DFT results

Formula & System & Functional & Remark & Ionization potential [eV] \\
\hline
ScFeCl6 & sheet, +1% biaxial strain in its plane & PBE & - & 7.36 \\
VSSe & free-standing 2D crystal, at the lattice parameters of MoSSe & revPBE & doubtful & 5.25 \\
GeSb₂Se₂Te₂ & free-standing 2D crystal & HSE06@PBE & doubtful: the step to a band edge, which was taken from another method's bands, may not hold here & 5.66 \\
ZrHf₂S₂Se₄ & free-standing 2D crystal & HSE06@PBE & - & 6.27 \\
Sc₂Ge₂Se₅ & free-standing 2D crystal, both in-plane lattice constants changed by +1% & HSE06 & - & 5.90 \\
Zr₄SSe₇ & free-standing 2D crystal, both in-plane lattice constants changed by +3% & HSE06@PBE & - & 6.38 \\
SnO & free-standing 2D crystal & r²SCAN+D3(BJ) & - & 5.68 \\
W₂S₃Se & free-standing 2D crystal & PBE & doubtful & 5.73 \\
Zr₂Se₃S & free-standing 2D crystal, both in-plane lattice constants changed by +1.5% & PBEsol & doubtful & 5.81 \\
Mo₂SeS₃ & free-standing 2D crystal, εxx = +2.4%, other strain components zero, x ∥ shortest lattice vector & HSE06@PBE & doubtful & 5.72 \\
Y₂Se₂Te & free-standing 2D crystal & HSE06 & doubtful & 6.22 \\
TiZrS₆ & free-standing 2D crystal & PBEsol & doubtful & 5.74 \\